Calculated properties

Calculations on an added Ca atom in a-Si₄O₅N₂ (EF = E_CBM − Eg/2) with r2SCAN+rVV10 on r2SCAN geometries (remark: not checked against measurements; a learned potential made the glass; no lower charge was tried) yield a most stable charge state of 0.00 e.
With HSE06-D3(BJ)//r2SCAN+rVV10, we obtain for the etch step (*Ge)2GeF2 + HF(g) → (*Ge)GeF3 + *GeH (HF breaking the Ge-Ge back bond; once the site has reacted with 1 F2) on Ge(111):F (1 F per top Ge) (periodic slab with a lateral area of 1.25 nm²) (remark: r2SCAN+rVV10 missed its lab check on barriers; an adsorbed atom starts beneath the surface; other bonds change too) an E_act (adsorbed reactants → TS) of 1.44 eV, a transition-state energy relative to the separated reactants of 1.17 eV, a reverse activation barrier of 0.94 eV and an effective activation energy Ea,eff (greatest rise from any state to any later state) of 1.44 eV.
Calculations on the gas-phase dissociative ionization e⁻ + In(OMe)3 → In(OMe)2 + OCH3⁺ (rearranged) + 2 e⁻ with ωB97M-V//ωB97X-D3(BJ) (remark: not checked against measurements) yield a thermochemical onset at 0 K of 9.97 eV.
With B2GP-PLYP-D3(BJ)//ωB97X-D3(BJ), we obtain for the gas-phase dissociative ionization e⁻ + IrCp(CO)(NMe3) → Ir(CO)(NMe3) + Cp⁺ + 2 e⁻ (remark: not checked against measurements) a thermochemical onset at 0 K of 11.37 eV.
With ωB97M-V//r2SCAN+rVV10, we obtain for hydroxylated rutile SnO₂(110) with 4.7 terminal OH and 4.7 bridging OH per nm², with CF₂ adsorbed (not dissociated, surface concentration 0.78E14 cm-2) (remark: not checked against measurements; depends on the slab's thickness; at best metastable, as a reacted form is lower in r2SCAN+rVV10; a bond of the surface opens) an adsorption energy, negative when adsorption is favourable of -1.47 eV.
Calculations on the band of the torsion of OH bonded to Hf (mixed with the bend of OH bonded to Hf; 2 modes per cell) at the reacting site after the step Mo(CO)6 → Mo(CO)5* + CO on hydroxylated monoclinic HfO2(-111), with 2.3 terminal OH and 2.3 bridging OH per nm² (1.3 nm² cell) with GGA-PBEsol (remark: not checked against measurements; the product may have lower forms; less sure, as it couples to atoms that were held) yield an IR intensity per cell with the field normal to the surface of 57 km/mol.
With r2SCAN+rVV10 on rescaled r2SCAN geometries, we obtain for N trapped at a vacancy of Ti in TiSi2 (space group Fddd) (N next to 2 Si, including the vacancy's formation, N taken from N2 gas, removed Ti referred to the pure element) (remark: not checked against measurements) a dissolution energy neglecting zero-point vibrations of 4.03 eV and a ΔE_sol (with r2SCAN ZPE correction) of 4.05 eV.
Calculations on AlMe2(OiPr) adsorbed on hydroxylated monoclinic ZrO2(-111), with 4.5 bridging OH per nm² (not dissociated, surface concentration 0.75E14 cm-2) with rev-vdW-DF2//r2SCAN+rVV10 (remark: not checked against measurements; counts from the monomer, though the vapour can be largely dimers; a bond of the surface opens) yield an adsorption energy, negative when adsorption is favourable of -2.71 eV.
Calculations on Zr(NMe2)4 adsorbed on Ru(0001), with a quarter layer of O in hcp hollows (2×2) (not dissociated, surface concentration 0.99E14 cm-2) with vdW-DF2 (remark: not checked against measurements) yield an adsorption energy, negative when adsorption is favourable of -1.92 eV.
Calculations on AlMe2Cl adsorbed on amorphous Ta2O5 with 4.7 OH per nm² (coverage 0.79 per nm², intact) with RPBE-D3//r2SCAN+rVV10 (remark: not checked against measurements; one small patch, and a learned potential made the glass; counts from the monomer, though the vapour can be largely dimers; the surface is metastable, as it has a lower form) yield an adsorption energy, negative when adsorption is favourable of -1.86 eV.
With binary-encounter-Bethe (BEB) theory on Hartree-Fock orbitals with an ωB97M-V threshold, we obtain for gaseous Cu(O2CH)2 (name: bis(formato)copper) (remark: not checked against measurements; its ionization threshold is unsure; Hartree-Fock's electronic state may differ from DFT's) an electron-impact TICS at 12 eV of 0.140 Å², an electron-impact TICS at 15 eV of 0.692 Å², an electron-impact TICS at 20 eV of 2.28 Å², an electron-impact TICS at 30 eV of 5.60 Å², an electron-impact TICS at 50 eV of 9.15 Å² and an electron-impact TICS at 70 eV of 10.6 Å².
With r2SCAN+rVV10, we obtain for the reaction O-H* + SiMe3Cl → O-SiMe2Cl* + CH4 (first ligand exchange) on α-cristobalite SiO₂(101) with 4.9 single Si-OH groups per nm² (1.63 nm² slab cell) a zero-point energy correction to the adsorption energy before reaction of 0.03 eV.
Calculations on chlorine substituting for oxygen in amorphous InGaZnO₄ generated with a cooling rate of 3 K/ps (Fermi energy set to the CBM, with respect to ½Cl₂ and ½O₂) with r²SCAN (remark: a learned potential made the glass; not checked against measurements) yield a root-mean-square deviation of the formation energy from its site average, charge +1 of 0.65 eV.
Calculations on the second activated complex in the rupture of the Si–N bond of Si(NH₂)₃–NHSiF₃ (a cluster mimicking silicon nitride) by OH⁻ in aqueous medium (3 further explicit waters, etchant at 1 mol/L, associative path; at this point: Si-N breaks) with B3LYP-D4/C-PCM yield a Si–N distance to the leaving group of 2.554 Å and an imaginary frequency magnitude of 121 1/cm.
With RPBE ΔSCF on r2SCAN+rVV10 geometries, we obtain for an N atom (bonded to 2 C and Hf, and to Al of the surface; one of 2 alike) of intact adsorbed Hf(NMe2)4 on clean Al(111) surface (at a coverage of 0.91/nm²) (remark: not checked against measurements) a vacuum-referenced N 1s binding-energy shift (work function of the adsorbate-free surface added) vs. N bonded to 2 C and Hf in gas-phase tetrakis(dimethylamino)hafnium of -0.20 eV.
With r2SCAN+rVV10, we obtain for one triplet O2 molecule in amorphous hydrogenated carbon (a-C:H) containing 36 at.% hydrogen (C₉₆H₅₄ model) (migration bottleneck of one amorphous cell, 21 C in the ring, nearest atom of the unperturbed glass 1.44 Å from the centre, shortest contact O···H = 1.94 Å, at the saddle point) (remark: the glass is a bond-switching model; the search can miss sites where the gas takes an electron or reacts) a Bader charge q_mol of the molecule of -0.14 e, a ratio of the molecule's spin magnetic moment to its gas-phase value of 0.93, an internuclear distance of the molecule's bond of 1.235 Å, a maximum host-atom displacement of 0.66 Å and a strain energy of the glass network of 0.46 eV.
With rev-vdW-DF2, we obtain for Br_Mo in Mo(111) (site depth 5.2 Å) (remark: this method missed its lab check on pure metals) a substitution energy of Br for Mo (Br referenced to gas-phase HBr minus ½ H₂, Mo to solid Mo) of 3.73 eV.
Calculations on BaRu₂Ge₂ (space group Fddd) (structure optimized with r2SCAN, axes chosen so that c > b > a) with r2SCAN + Boltzmann transport with a constant mean free path (remark: not checked against measurements) yield a three-axis average of the transverse orbital MR at a field-mean free path product of 100 T nm of 2.9 %, a three-axis average of the transverse orbital MR at a field-mean free path product of 1000 T nm of 84 %, a relative resistivity change from orbital motion in a longitudinal magnetic field, averaged over three axes at Bℓ = 100 T nm of 1.6 % and a relative resistivity change from orbital motion in a longitudinal magnetic field, averaged over three axes at Bℓ = 1000 T nm of 37 %.
Calculations on Ga on Si's site in zinc-blende GeSi (space group F-43m) (ordered model, charge -1, no free-carrier scattering, 1e20 defects/cm³) with PBEsol (partly with r2SCAN force constants) + T-matrix and Boltzmann transport (remark: the same calculation in r2SCAN missed its lab check on dopants that give free carriers; the real, disordered material conducts heat much less well) yield a phonon thermal conductivity degradation (T = 300 K) of 41 % and an extra thermal resistivity at T = 300 K of 6.3 m K/kW.
With r²SCAN, we obtain for two MnP-type NiSi(010) electrodes joined by 7 O atoms per nm² (from bottom to top, no twist between close-packed directions) (remark: this method missed its lab check; an idealized interface) a work of separation for the easiest cleavage plane of 1.99 J m-2.
Calculations on polar orthorhombic (Pca21) Hf0.5Zr0.5O2 with Ce on 6.25% of the cation sites (clamped to the polar phase's (111) plane at +3% biaxial strain, in its own lowest orientation, one quasi-random Hf15Zr15Ce2O64 cell) with GGA-PBEsol (remark: not checked against measurements) yield a ΔE relative to the polar Pca2_1 film of 0.0 meV per formula unit.
Calculations on the Sn + Ir system (two neutral atoms in free space) (ΔE = E_pair − ΣE_atom, lowest electronic state identified) with scalar-relativistic ωB97M-V (remark: not checked against measurements) yield an interaction potential at an internuclear distance of 0.4 Å of 8399.2 eV, an interaction potential at an internuclear distance of 0.45 Å of 5832.1 eV, an interaction potential at an internuclear distance of 0.5 Å of 4183.6 eV, an interaction potential at an internuclear distance of 0.6 Å of 2308.2 eV, an interaction potential at an internuclear distance of 0.7 Å of 1325.2 eV and an interaction potential at an internuclear distance of 0.8 Å of 780.9 eV.
With harmonic transition-state theory on RPBE//rev-vdW-DF2, we obtain for the reaction CHCHO* → C2H2* + O* on Ni(111) a log₁₀ of the forward rate constant kf (s⁻¹) at 200 °C of 0.2, a log₁₀ of the forward rate constant kf (s⁻¹) at 300 °C of 2.4, a log₁₀ of the forward rate constant kf (s⁻¹) at 400 °C of 3.9 and a log10 of the backward rate constant in site⁻¹ s⁻¹ at 300 °C and unit coverages of -1.8.
With r²SCAN, we obtain for ruthenium at the coincidence-lattice interface of copper (111) with the (0001) face of β-phase Si₃N₄ (one solute per 0.50 nm² of interface, lattice-matched at 9:1 surface cells with a 0° twist, mismatch strain of -0.3% and -0.3% taken up by Si₃N₄) (remark: this method missed its lab check; an idealized interface, with no sites tried inside the Si3N4; the conductor would break within itself first; the fracture surfaces are metastable; includes a transfer of charge that parted faces wouldn't have) a ΔW_sep per solute atom (Rice-Wang), solute on the Si₃N₄ fracture surface, negative for embrittlement of 0.72 eV and a solute effect on work of separation, ΔW_sep per unit area, solute on the Si₃N₄ cleavage surface of 0.23 J m-2.